DFT results

formula; space group; case; theory; remark; ⁹⁵Mo nuclear quadrupole coupling constant [MHz]
beta-Ga2O3; C2/m; Mo on Ga's site, charge +2, spin 1/2, on the Ga site with 6 O at a mean 2.00 Å, about Cs symmetry, nucleus: Mo with 6 O at 1.90 to 2.09 Å, part of the defect and with the most spin; DD-PBE0 on HSE06 geometries; not checked against measurements; -4.18
rutile GeO2; P42/mnm; Mo_Ge center, charge 0, spin 1, about D2h symmetry, nucleus: Mo with 6 O at 1.97 to 1.99 Å, part of the defect and with the most spin; DD-PBE0 on HSE06 geometries; not checked against measurements; 10.4